GGA-PBE predicts that IrPtSi2 (Pmm2, no. 25) has a volume per atom of 14.4 Å³ per atom.
MACE-MPA-0+D3(BJ) (machine-learned potential) gives In4S3Te3 (Cm) (-2% biaxial strain in the (100) plane) a volume per atom of 25.9 Å³ per atom.